* Zr4Ti2Ge3 [Amm2]: OFR2 (remark: doubtful: it includes the strain energy of another functional's geometry) Zr2Ge–Ti2Ge mixing energy (P-62m endmembers as reference) 113.0 meV per atom